* Ca2Ru2Zn15 in R-3m: DFT-r2SCAN energy of formation -0.2 eV/atom
* C12H14N4O5 in P-1: r²SCAN+rVV10 electron density of states mass 16 m_e, effective density of conduction states at 300 K 1.5e+21 per cm³, distance to the next conduction band 0.01 eV, hole mass 9.9 m_e, hole density of states mass 9.1 m_e, effective density of valence states at 300 K 6.9e+20 per cm³